DFT results

bond-switching model of amorphous SiO₂ at normal density, one CO2 molecule, at rest in the deepest energy well of a single cell, centered 2.97 Å from the closest atom of the undisturbed matrix, with a closest contact of 2.98 Å between C and O by r2SCAN+rVV10 (remark: the glass is a bond-switching model) -> net Bader charge on the molecule -0.01 e, internuclear distance of the longest bond in the molecule 1.172 Å, maximum displacement magnitude among the glass matrix atoms 0.16 Å, glass deformation energy E_def 0.01 eV